Computed values

We ran r2SCAN meta-GGA on CaPdTe in F-43m (remark: without LO-TO splitting) and found that its highest phonon wavenumber at q = 0 (without LO–TO splitting) is 192 cm^-1.